Simulation summary

ordered ZnTe<sub>0.8</sub>Se<sub>0.2</sub> in No. 156
functional: r2SCAN+rVV10 and r2SCAN
largest longitudinal e: 0.07 C/m²
largest longitudinal d: 1.3 pC/N
largest shear d: 2.7 pC/N
size of hydrostatic d: 0.3 pC/N
largest longitudinal g: 15.3 mV m/N
largest thickness coupling k2: 0.1 %

BaSrNb4O12 in P4/mmm, holes
functional: HSE06 with spin–orbit coupling
Seebeck coefficient at 300 K (doping 1e+18 per cm³): 757 μV/K
Seebeck coefficient at 300 K (doping 1e+19 per cm³): 559 μV/K
Seebeck coefficient at 300 K (doping 1e+20 per cm³): 361 μV/K
Seebeck coefficient at 300 K (doping 1e+21 per cm³): 167 μV/K